Computed values

## K4PtAs2 (No. 166)
r2SCAN+rVV10 results
electron mass (in the ab plane): 1.3 m_e
electron mass (along c): 2.5 m_e